Compound & System & Functional & Remark & net Bader charge on the gas-derived atoms at the transition state [e] & Bader charge summed over the atoms from the gas phase, adsorbed products [e] \\
\hline
2×2 Al-adatom reconstruction of clean AlN(000$\bar{1}$) & reaction AlCl3(g) → AlCl2* + Cl* (dissociative adsorption; AlCl2 goes to the N rest atom and Cl to the Al adatom) at an adatom and the nearest rest atom (bare Al and bare N), 1.00 nm² surface cell & r2SCAN+rVV10 & charges from the smooth valence density & -0.14 & -0.07 \\